crystal; symmetry; system; functional; remark; ¹⁴N Fermi contact hyperfine constant [MHz]; ¹⁴N anisotropic hyperfine constant b (A∥ = a + 2b) [MHz]; ¹⁴N quadrupole coupling constant e²qQ/h [MHz]; net spin within the atom's Voronoi cell [electrons]
wurtzite AlN; P63mc; Ca-for-Al substitution paired with a Zn-for-Al substitution, charge +1, spin 3/2, about Cs symmetry, nucleus: N with 2 Al at 1.86 Å, 1 Zn at 2.07 Å and 1 Ca at 2.19 Å, 3.74 Å from the atom with the most spin; DD-PBE0 on HSE06 geometries; "a state with opposed spins is lower; the ground state is unsure"; 6.30; 10.6; 5.52; 0.694
beta-Si3N4; -; Al-for-Si substitution paired with a Ti-for-Si substitution, charge 0, spin 1/2, about C1 symmetry, nucleus: N with 3 Si at 1.74 to 1.76 Å, 2.86 Å from the atom with the most spin; PBEsol on HSE06 geometries; -; 3.47; 4.71; -1.43; 0.090